DFT results

Crystal  Symmetry  Case  expt.  Method  Result
hexagonal molybdenum phosphide  -  -  -  DFT-PBE  density of states within about 0.2 eV of the Fermi level 0.403 states/eV per atom; mean Fermi velocity 6.060 10⁵ m/s; shear modulus (Hill average) 133.3 GPa; Young's modulus (Hill average) 331.5 GPa; elastic constant C11 333.4 GPa; elastic constant C12 118.9 GPa
Ca$_{2}$CoPd$_{2}$As$_{4}$  I4/mmm  -  -  DFT-PBE  volume 19 Å³ per atom
wurtzite magnesium sulfide  P6$_{3}$mc  +1.6% isotropic strain within the (0001) plane  -  DFT-PBEsol  calculated smallest direct gap 3.116 eV
Sb2RuAlO6  C2/m  at 6 GPa  -  DFT-PBEsol  density of states within about 0.2 eV of the Fermi level 0.346 states/eV per atom; spin polarisation near the Fermi level -15.89 %
Cu2ZnGeTe4  I-42m  -  -  DFT-PBEsol  lowest optical phonon at the zone centre (negative if imaginary) 51.28 cm⁻¹
β-Si3N4  P63/m  +0.8% biaxial strain in the (0001) plane  unstrained Si3N4 (β, P63/m): static permittivity 7.9 (ceramic, 298 K)  DFT-PBEsol  static permittivity 8
Hg$_{3}$S$_{2}$Se  P3m1  external pressure of 3 GPa  -  PET-MAD-S 1.6 (machine-learned potential)  volume 26 Å³ per atom
CSi$_{3}$  P3m1  +1% [0001] uniaxial strain  -  GFN1-xTB (tight binding)  calculated band gap 0.0 eV